First-principles data

the Ru/o-Hf0.5Zr0.5O2/Ru stack in short circuit ((111)-oriented Pca2_1 film, (0001)-oriented metal) (6 cation planes thick, ordered alloy, hcp Ru strained to fit the film, abrupt single-domain model, polarization counted from cubic fluorite, with 1/2 O added for each outermost cation at its top interface, at the bottom electrode) was studied in PBEsol with a finer k-mesh on r2SCAN+rVV10 geometries (remark: the same calculation in r2SCAN+rVV10 missed its lab check; includes any change in the interface's bonding), where its Δφ_Bn on switching P from pointing toward the electrode to pointing away from it equals -0.14 eV.